compound & symmetry & theory & remark & formation energy referenced to the I41/a phases of HfZrO$_4$ and HfTiO$_4$ [meV atom⁻¹] \\
\hline
Hf$_2$O$_8$TiZr & I$\bar{4}$ & GGA-PBEsol & doubtful: the cell and its end members may not have kept one structure & 3.660 \\